## fluorinated (1̄11) surface of monoclinic HfO₂ with 18.3 fluorine atoms per square nanometer, one impact of a neutral 50 eV Kr atom, incident along the normal, aimed at a point 0.1 Å from the highest Hf atom, on a line that passes 0.54 Å from F 1.8 Å above the top and 0.10 Å from Hf at the top, slab at 0 K, depths below the host's highest atom, negative above it
r2SCAN molecular dynamics results
remark: one trajectory, not a mean
depth of the impinging particle after 43.8 fs of simulation time: -1.55 angstrom
depth of the impinging particle after 55 fs of simulation time: -1.46 angstrom
depth of the impinging particle after 102.1 fs of simulation time: -2.40 angstrom
depth of the impinging particle after 125.1 fs of simulation time: -2.97 angstrom
depth of the impinging particle after 144.7 fs of simulation time: -3.49 angstrom
depth of the impinging particle after 186 fs of simulation time: -4.63 angstrom

## structurally rearranged model of a-Si₃N₄ with F and NH species, one impact of a neutral 5 eV O atom, incident along the normal, aimed at a point 0.1 Å from the highest Si atom, on a line that passes 0.69 Å from F 0.6 Å above the top and 0.10 Å from Si 0.8 Å below the top, slab at 0 K, depths below the host's highest atom, negative above it
r2SCAN molecular dynamics results
remark: one trajectory, not a mean; a learned potential made the glass
depth of the impinging particle after 67.2 fs of simulation time: -0.09 angstrom
depth of the impinging particle after 70.2 fs of simulation time: -0.03 angstrom
depth of the impinging particle after 121.2 fs of simulation time: -0.46 angstrom
depth of the impinging particle after 143.7 fs of simulation time: -0.31 angstrom
depth of the impinging particle after 181.2 fs of simulation time: -0.10 angstrom
depth of the impinging particle after 257.7 fs of simulation time: -0.08 angstrom

## F-terminated Si(100)-(2×1) (one F per dimer atom), one impact of a neutral 25 eV Xe atom, incident along the normal, on a line that passes 1.31 Å from Si 2.5 Å below the top and 0.63 Å from Si 3.9 Å below the top, slab at 0 K, depths below the host's highest atom, negative above it
r2SCAN molecular dynamics results
remark: one trajectory, not a mean
depth of the impinging particle after 67.5 fs of simulation time: -0.63 angstrom
depth of the impinging particle after 79.6 fs of simulation time: 0.02 angstrom
depth of the impinging particle after 96.1 fs of simulation time: 0.79 angstrom
depth of the impinging particle after 135.1 fs of simulation time: 1.97 angstrom
depth of the impinging particle after 297.1 fs of simulation time: 3.50 angstrom
depth of the impinging particle after 507.1 fs of simulation time: 2.41 angstrom